[PET-MAD-S 1.6+D3(BJ) (machine-learned potential)] CdZnGe2As4 [I-4]: elastic constant C44 = 43.40 GPa, Poisson's ratio (Hill average) = 0.287, longitudinal speed of sound in a polycrystal = 4.446 km/s, transverse speed of sound in a polycrystal = 2.431 km/s, elastic Debye temperature = 281.7 K
[BEEF-vdW] (001)-oriented S₂Zr₅ surface [C2/c], 9.6 Å film: calculated band gap = 0.00 eV
[rev-vdW-DF2] MnPdPtO6 [P312]: shear modulus (Hill average) = 46.02 GPa, Young's modulus (Hill average) = 113.8 GPa, largest spin moment on one atom = 2.742 μB, energy of mixing from MnPd2O6 and MnPt2O6 in the P-31m structure = -4.580 meV/atom, Poisson's ratio (Hill average) = 0.236
[MVS] Mo₃N₄Ti [P6₃/mmc]: density of states within about 0.4 eV of the Fermi level = 0.448 states/eV per atom
[PBEsol+D3] BaN3Cl [P21/m], (010) surface, 8.9 Å film (remark: doubtful: it includes the strain energy of another functional's geometry): surface energy = 0.45 J/m2
[r²SCAN+D3(BJ)-ATM] B-type O₃Y₂, Si_{O} (site 3 of 5), 1 in 27: net spin moment of the cell = 2 μB, largest spin moment on one atom = 0.793 μB
[HSE] Zn3CdTa2N6 [C2]: calculated band gap = 2.52 eV
[HSEsol+SOC] (112̄0)-oriented Cl₆IrMgRb surface [P312], 9.4 Å film (remark: doubtful: it includes the strain energy of another functional's geometry): surface energy = 0.40 J/m2